Simulation summary

Crystal; Space group; Functional; Remark; Heat of formation [eV per atom]
Mo2ZrTiN4; Pmm2, orthorhombic; DFT (r2SCAN); doubtful: it includes the strain energy of another functional's geometry; -1.09
AgKTa2S6; Cmmm; DFT-PBEsol; -; -0.73
Fe3Co2Ni; P-3m1; SevenNet-0 (machine-learned potential); -; -0.03
Ti2IrCu; P21/m, monoclinic; DFT (r2SCAN); -; -0.40